Calculated properties

Task: estimate the DFT-HSE06 result for a vacancy of N in BN (F-43m) (charge 0, spin 1/2, about D2d symmetry).
Answer: N↑ − N↓ summed over all B atoms 0.85 electrons and N↑ − N↓ summed over all N atoms 0.15 electrons

Task: estimate the CCSD(T) with measured sublimation enthalpies and rev-vdW-DF2's formation energy of the solid result for the reaction Ni(acac)2(g) + 3 H2(g) + 2 SiH4(g) → NiSi2(s) + 5 C2H4(g) + 4 H2O(g) (acac: acetylacetonate).
Answer: heat of reaction at 298 K (ΔH) -1.31 eV

Task: estimate the DFT-HSE06 result for an O vacancy near the interface between amorphous Al2O3 and bixbyite In2O3(001), Al2O3 on top (0.0 Å into the bixbyite In2O3 from interface 1, at a site bonded to 1 Al + 2 In) (remark: one site in one model; one charge is only metastable; not converged with the cell's size; this method missed its lab check; includes rebonding).
Answer: vertical level above valence band of bixbyite In2O3 (charge +1 to +2) 1.00 eV, E(q = +2, geometry of q = +1) − E(q = +2, relaxed geometry) 1.65 eV and mass-weighted structural difference between the equilibrium geometries in charge states +2 and +1 8.4 amu^½ Å

Q: What does HSE06 on r²SCAN+rVV10 geometries give for the 180° polarization domain wall on (21-30) in wurtzite-structure GaN (an IDB* with a kink every 2½ cells, whose step moves those kinks, at -3% biaxial strain across the polar axis) (remark: not checked against measurements)?
A: The γDW is 419 mJ/m² and the Peierls energy barrier for one-step translation of the whole domain wall is 267.4 mJ/m².

Q: What does CCSD(T)//ωB97X-D3(BJ) give for formation of rearranged Hf(SiH3)3⁺ from Hf(SiH3)4 by electron impact in the gas phase (other products: SiH3 + 2e⁻) (remark: not checked against measurements)?
A: The Eth (thermochemical, 0 K) is 9.28 eV.

Task: estimate the scalar-relativistic r²SCAN result for an isolated pair of neutral Sb and Xe atoms (lowest electronic state found, the interaction energy over the bare nuclei's repulsion) (remark: not checked against measurements).
Answer: φ(r = 0.8 Å) 0.0159, φ(r = 0.9 Å) 0.0115, φ(r = 1 Å) 0.00825, φ(r = 1.1 Å) 0.00600, φ(r = 1.2 Å) 0.00445 and φ(r = 1.3 Å) 0.00336

Task: estimate the r²SCAN + Boltzmann transport with a constant mean free path result for half-Heusler LiInSn (F-43m) (r2SCAN structure) (remark: this method missed its lab check; its Fermi surface is small, so slight doping could change this greatly; the bands' parts of the mean Hall coefficient nearly cancel, so unequal scattering could change even its sign).
Answer: apparent Hall density at T = 295 K based on the magnitude of the average RH 0.127 ×10²² cm⁻³ and carrier Hall mobility normalised to a mean free path of 1 nm at 295 K 2.38 cm2/V·s

Task: estimate the ωB97M-V/C-PCM//B3LYP-D4 result for the reaction of Si(OH)F2-OH with H3PO4 in water that breaks the Si-O bond (3 further explicit waters, etchant at 1 mol/L, associative path) (remark: this method missed its lab check).
Answer: effective activation Gibbs energy at 25 °C (maximum rise above the lowest preceding minimum, reactants included) 30.8 kJ mol⁻¹ and base-10 logarithm of the per-bond Eyring rate in s⁻¹ at 25 °C and an etchant concentration of 1 mol L⁻¹ 7.4